With r2SCAN, we obtain for the (001) surface of Ta3Ga2B4 (Immm) (remark: on (001), next to Ga) a r2SCAN H$_{2}$O* dissociation barrier of 0.42 eV, a transition-state energy E$_{TS}$ for dissociative adsorption of H$_{2}$O (r²SCAN) of -0.09 eV and a H$_{2}$O dissociated-state energy with the fragments next to each other (r2SCAN meta-GGA) of -1.24 eV.
Calculations on the (211) surface plane of cubic Mg$_{13}$Hg$_{4}$Al$_{12}$ (I-43m) with r2SCAN yield a surface energy σ of 0.73 J/m2.